glassy InGaZnO4, In atom (bonded to 6 O; 3.57 Å from the defect) at an O vacancy holding one H (charge -1; as H on metal; the missing O was bonded to 1 In and 3 Ga; nearest metals Ga at 2.0 Å, Ga at 2.2 Å, Ga at 2.5 Å, In at 2.5 Å and In at 2.9 Å) by LAK on r²SCAN geometries (remark: such values missed their lab check, which had only other elements; a learned potential made the glass; metals trap two of the electrons, and in HSE06 such forms are almost never as stable as charge +1) -> ¹¹⁵In nuclear quadrupole coupling constant (C_Q) 209 MHz